DFT results

surface reaction SiH₄(ads) + Cl(ads) → SiH₃(ads) + HCl(ads) on Ru(0001) bearing 5.9 preadsorbed Cl per nm², slab area 1.02 × 10⁻¹⁴ cm² per cell by harmonic transition-state theory on RPBE//rev-vdW-DF2 (remark: may be too fast, as any rise to the separated fragments isn't counted) => log10 of the backward rate constant in s⁻¹ (300 °C, per site at unit coverages) 2.7
N₂O* dissociation to NO* + N* on CO/Ir(111) with 7.8 CO species/nm², slab area 1.03 × 10⁻¹⁴ cm² per cell by harmonic transition-state theory on RPBE//rev-vdW-DF2 (remark: the barrier may be too high, as the path starts above the reactants' lowest state; the layer rearranges into a higher form than its reference, and a lower one may exist) => log10 of the backward rate constant in s⁻¹ (300 °C, per site at unit coverages) 1.6, log10 of the reaction probability per collision from the gas (300 °C, if the layer doesn't block it) -17.8